DFT results

Within PET-MAD-S 1.6 (machine-learned potential), Cu8Ge [#139] (biaxial ε∥ = -1%, (001) plane) is found to have a ΔE vs. the undeformed cell of 0.968 meV atom⁻¹ and a ⟨σ∥⟩ (tension positive) of -1.355 GPa. CuHg2AlSe4 [#8] (-1% strain applied along the [001] axis) was studied in SG4, where its ΔE vs. the undeformed cell equals 0.371 meV atom⁻¹ and its uniaxial stress (tension positive) equals -0.448 GPa.